First-principles data

When the (101) surface of Tl2WBr6 (I4/m) (5.9 Å film) is calculated with DFT (r2SCAN), the average DOS within approximately ±0.2 eV of the Fermi level is 1.251 states/eV per atom. We ran DFT (r2SCAN) on a (110) slab of BaVS₃ (~11 Å thick, outermost S replaced by Te) and found that its average DOS within approximately ±0.2 eV of the Fermi level is 0.516 states/eV per atom, its spin polarization ratio near the Fermi energy is 76.99 % and its largest single-site spin moment (m_max) is 1.026 Bohr magnetons.